Computed values

When a surface Ta atom (bonded to H and 10 Ta; level with the adsorbate-free surface's top heavy atom; one of 2 alike) beside reacted SiHCl3 (split into ClSi (on Ta), H (on Ta) and 2 × Cl (on Ta)) on clean Ta(110) (surface coverage 0.81 nm⁻²) is calculated with RPBE ΔSCF on r²SCAN+rVV10 geometries (remark: its lab check passed, but had no case like this; other products may be lower), the Ta 4f7/2 binding energy (referenced to the Fermi level, calibrated to one measured line) is 21.86 eV and the Ta 4f7/2 CLS relative to the substrate component is 0.30 eV. We ran r²SCAN ΔSCF on r²SCAN+rVV10 geometries on a surface Ta atom (bonded to 5 N, and to Cl and Ti of the adsorbate; 0.5 Å below the adsorbate-free surface's top heavy atom; one of 2 alike) beside intact adsorbed TiCl4 on bare cubic TaN(100), distorted (coverage 0.65 per nm²) (remark: its lab check passed, but had no case like this; the thin slab distorts; the surface is metastable, as it has a lower form; the slab is probably too thin, so it may be 0.4 eV off; its calibration, in a metal, may not carry over) and found that its Ta 4f7/2 binding energy (referenced to the Fermi level, calibrated to one measured line) is 23.87 eV.